Computed values

Q: What does DD-RSH-CAM give for Cr substituting for Ga in zinc blende gallium phosphide?
A: The nearest-neighbour Cr–P distance, charge state -2 is 2.38 Å and the off-center distance of the Cr dopant, charge state -2 is 0.04 Å.